Calculated properties

rhombohedral AsGa₂In₃Sb₄ [R3m], Pb(In) (site 1 of 3), 16.7% Pb substitution by DFT-r2SCAN → density of electronic states g(E) within roughly 0.4 eV on either side of the Fermi level 0.166 states/eV per atom
KAu4Sn2 [I4/mcm] by PBE+D3(BJ) → density of electronic states g(E) within roughly 0.4 eV on either side of the Fermi level 0.344 states/eV per atom
trigonal Br₆IrRu [P3̄1m] by PBE+D3(BJ) → density of electronic states g(E) within roughly 0.4 eV on either side of the Fermi level 0.372 states/eV per atom
cubic AlRu₃Sc₄ [Im3̄m] by DFT-r2SCAN → density of electronic states g(E) within roughly 0.4 eV on either side of the Fermi level 0.588 states/eV per atom, Voigt–Reuss–Hill shear modulus 61.07 GPa, polycrystalline Young's modulus (Hill) 159.1 GPa, energy relative to the composition-weighted average of ScRu and ScAl in their Pm3̄m forms -23.42 meV per atom, Poisson's ratio νH in the Hill approximation 0.302, longitudinal acoustic velocity (polycrystalline average) 5.873 km s⁻¹
Sn3Ge5 [P-43m] by r2SCAN+rVV10 → density of electronic states g(E) within roughly 0.4 eV on either side of the Fermi level 0.045 states/eV per atom, enthalpy of mixing ΔH_mix with respect to pure Fd3̄m germanium and Fd3̄m tin 43.64 meV per atom
hexagonal NbS₄Sb [P6̄m2] by DFT-PBE → density of electronic states g(E) within roughly 0.4 eV on either side of the Fermi level 0.588 states/eV per atom
orthorhombic HfN₂Ti₃ [Amm2] by PBEsol+SOC → density of electronic states g(E) within roughly 0.4 eV on either side of the Fermi level 0.516 states/eV per atom
Ti2CN [R-3m] by DFT (LDA) → density of electronic states g(E) within roughly 0.4 eV on either side of the Fermi level 0.326 states/eV per atom
trigonal MoN₂W [P3m1], neutral Vac(N) (next to 3 Mo and 1 W), 36 atoms/cell by DFT-PBEsol → density of electronic states g(E) within roughly 0.4 eV on either side of the Fermi level 0.666 states/eV per atom
cubic Ga₇Pt₃ [Im3̄m], Ge(Ga) (4-fold site), 1/28 substitution by DFT-PBEsol → density of electronic states g(E) within roughly 0.4 eV on either side of the Fermi level 0.226 states/eV per atom
hexagonal MoSe₁₂Ti₃W₂ [P6̄2m] by DFT (LDA) (remark: doubtful: the average over energy may be far from the value at the Fermi level itself, and can even change the other way) → density of electronic states g(E) within roughly 0.4 eV on either side of the Fermi level 0.295 states/eV per atom
Pt2SiGe [Pmc21] by DFT-PBE → density of electronic states g(E) within roughly 0.4 eV on either side of the Fermi level 0.266 states/eV per atom, energy relative to the composition-weighted average of PtSi and PtGe in their Pnma forms 14.05 meV per atom
TaW7N8 [Pm], neutral W vacancy (site 2 of 7), 32-atom cell by DFT-r2SCAN → density of electronic states g(E) within roughly 0.4 eV on either side of the Fermi level 0.382 states/eV per atom
NbW2MoSe8 [P-6m2], P substituting for Se (site 3 of 4), 1 in 24 by PBE+D3(BJ) (remark: doubtful) → density of electronic states g(E) within roughly 0.4 eV on either side of the Fermi level 0.295 states/eV per atom
hexagonal BiSe₄V [P6̄m2] by PBE+D3(BJ) → density of electronic states g(E) within roughly 0.4 eV on either side of the Fermi level 0.613 states/eV per atom, spin polarization around the Fermi energy -5.06 %, maximum site-projected spin moment 0.996 μB
tetragonal CoFe₆Mn [P4/mmm], Cu(Co), 1/4 substitution by DFT-r2SCAN → density of electronic states g(E) within roughly 0.4 eV on either side of the Fermi level 0.702 states/eV per atom, spin polarization around the Fermi energy -33.75 %, net spin magnetic moment per cell 80.63 μB, maximum site-projected spin moment 2.911 μB